First-principles data

Q: What does HSE06+D3(BJ) give for ZrSnPtS6 (space group P3m1, #156)?
A: The heat of formation is -1.00 eV/atom.

Q: What does rev-vdW-DF2 give for CuAlSeS (space group Cc) (remark: doubtful: it includes the strain energy of another functional's geometry)?
A: The heat of formation is -0.78 eV/atom.

Task: estimate the vdW-DF-cx result for SrBaNI (space group P-3m1, #164).
Answer: heat of formation -1.64 eV/atom

Q: What does r2SCAN+D3(BJ) give for Tl3InP2Bi2 (space group C2, #5)?
A: The heat of formation is 0.12 eV/atom.